formula; space group; case; experiment; functional; result
ordered Hf0.5Ti0.5N; P4/mmm, tetragonal; -; -; PBE; "cell length a 3.128 angstrom; c 13.23 angstrom; volumetric mass density 9.792 g/cc; avg. NN distance rNN 2.132 angstrom"
baddeleyite-type TiO2; P21/c; -; density 4.72 g/cm³ (akaogiite); PBEsol; "cell length a 4.787 angstrom; lattice parameter b 4.872 angstrom; c 5.005 angstrom; volumetric mass density 4.615 g/cc; avg. NN distance rNN 1.917 angstrom; cell angle beta (conventional cell) 100.0 °"
Ga3AlAs2Sb2; R3m; -; -; PBE; "cell length a 4.244 angstrom; c 41.46 angstrom; volumetric mass density 4.848 g/cc; avg. NN distance rNN 2.554 angstrom; smallest first-neighbour distance of antimony 2.636 angstrom; longest Sb–neighbour distance in the first coordination sphere 2.695 angstrom"
WSnS4; P-6m2, hexagonal; -; -; PBE+D3(BJ); "cell length a 3.361 angstrom; c 11.97 angstrom; volumetric mass density 6.106 g/cc; avg. NN distance rNN 2.500 angstrom; smallest first-neighbour distance of sulfur 2.457 angstrom; longest S–neighbour distance in the first coordination sphere 2.543 angstrom"
BiSb3Se2Te4; -; atomically thin sheet, -0.8% uniaxial strain in its plane, at right angles to a shortest lattice vector; -; PBEsol; "cell length a 4.182 angstrom; lattice parameter b 7.182 angstrom; avg. NN distance rNN 2.960 angstrom; z_max − z_min of the atomic positions 7.114 angstrom; smallest first-neighbour distance of selenium 2.979 angstrom; longest Se–neighbour distance in the first coordination sphere 3.033 angstrom"
Nb3AsP2; Cm, monoclinic; -1% biaxial strain in the (010) plane; -; r2SCAN; "cell length a 11.92 angstrom; lattice parameter b 3.419 angstrom; c 9.987 angstrom; volumetric mass density 7.063 g/cc; avg. NN distance rNN 2.537 angstrom; smallest first-neighbour distance of phosphorus 2.503 angstrom"
ordered InP0.25As0.75; Cmm2, orthorhombic; +1.2% biaxial strain in the (100) plane; -; PBE; "cell length a 8.606 angstrom; lattice parameter b 17.54 angstrom; c 6.200 angstrom; volumetric mass density 5.075 g/cc; avg. NN distance rNN 2.642 angstrom; smallest first-neighbour distance of arsenic 2.673 angstrom"
Ru2Ni2CuAl5; P2/m, monoclinic; -2.4% uniaxial strain along [001]; -; PBEsol; "cell length a 6.395 angstrom; lattice parameter b 3.051 angstrom; c 6.387 angstrom; volumetric mass density 6.907 g/cc; avg. NN distance rNN 2.494 angstrom; smallest first-neighbour distance of aluminum 2.465 angstrom"